We ran r²SCAN on Lu vacancy in LuSi (Cmcm) (remark: this method missed its lab check on diffusion in compounds) and found that its energy barrier for migration in the a direction, E<sub>m</sub> is 2.29 eV, its activation energy for diffusion along a (formation + migration), stoichiometric crystal at 300 °C is 4.40 eV, its activation energy for migration along [010] is 2.98 eV, its activation energy Q for diffusion ∥ b, defect formation energy plus migration barrier, stoichiometric compound at 300 °C is 5.08 eV, its migration energy E<sub>m</sub> (∥ c) is 2.29 eV and its E<sub>a</sub> of diffusion along [001], formation energy included, stoichiometric material at 300 °C is 4.40 eV.